First-principles data

clean Ni(111), O atom (in CO; bonded to C) of reacted Mo(CO)6 (split into C5MoO5 (on Ni) and CO (on Ni)), surface concentration Γ = 1.20 nm⁻²; RPBE ΔSCF on r2SCAN+rVV10 geometries (remark: not checked against measurements; other products may be lower); core-level O 1s binding-energy shift (relative to O bonded to C in gaseous hexacarbonylmolybdenum, after adding the adsorbate-free surface's work function) -3.95 eV